First-principles data

When an O atom (in C2H6GaO3; bonded to 2 O) of the adsorbed product of the step O-GaMe2* + O3 → O-GaMe(CH2-OOOH)* (earlier: GaMe3 binds at O-H and loses Me as CH4) on α-cristobalite SiO2(101) with 4.9 single silanols per nm² (coverage 0.61 per nm²) is calculated with r2SCAN ΔSCF on r2SCAN+rVV10 geometries (remark: its lab check passed, but had no case like this; the product may have lower forms), the O 1s XPS shift due to initial-state effects, measured from the substrate's own peak is 2.93 eV.

When a surface O atom (bonded to O and 2 Al; 2.3 Å below the adsorbate-free surface's top heavy atom) beside reacted F2 (split into 2 × F (on Al)) on a-Al<sub>2</sub>O<sub>3</sub> (7.2 OH/nm²) (adsorbed at an areal density of 0.90/nm²) is calculated with r2SCAN ΔSCF on r2SCAN+rVV10 geometries (remark: its lab check passed, but had no case like this; one small patch, and a learned potential made the glass; the surface is metastable, as it has a lower form; other products may be lower), the O 1s XPS shift due to initial-state effects, measured from the substrate's own peak is 2.55 eV.

When an O atom (bonded to 2 Si at 1.60 Å with an angle of 148°; 3.4 Å from the defect's centre; 6.6 Å into the amorphous SiO2 from the interface) at a Si dangling bond (backed by three O) (charge 0; spin moment 1 μB; 3.3 Å into the amorphous SiO2 from the interface) in a stack of SiO<sub>2</sub> on (001) silicon (model 4) is calculated with PBEsol ΔSCF on HSE06 geometries (remark: atoms' shifts narrowly missed their lab check; one small model of the interface), the ΔE<sub>B</sub>^initial(O 1s) vs. the same atom without the defect is 0.02 eV and the ΔE<sub>B</sub>^final(O 1s), screening term only, vs. the same atom without the defect is -0.02 eV.

When an O atom (in C9H17HfN2O3; bonded to O and C; one of 2 alike) of the adsorbed product of the step O-Hf(C5H5)(NMe2)2* + O3 → O-Hf(NMe2)2(C5H5O3)* (earlier: HfCp(NMe2)3 binds at O-H and loses NMe2 as HNMe2) on hydroxylated monoclinic HfO2(-111), with 2.3 terminal OH and 2.3 bridging OH per nm² (coverage 0.76 per nm²) is calculated with r2SCAN ΔSCF on r2SCAN+rVV10 geometries (remark: not checked against measurements; the product may have lower forms), the initial-state O 1s CLS vs O bonded to O in O<sub>3</sub>(g) is -1.34 eV.